Computed values

compound	symmetry	theory	result
YSe3	C2	r2SCAN+rVV10 shifted to the HSE06 gap	refractive index at long wavelengths 2.74; electronic permittivity 7.48; refractive index at 589 nm 3.26; birefringence at long wavelengths 0.414; birefringence at 589 nm 0.537; onset of direct absorption at 1 per μm 1.91 eV
C8H6N4O8	P21/c	r2SCAN meta-GGA	r2SCAN gap without the coupling 3.79 eV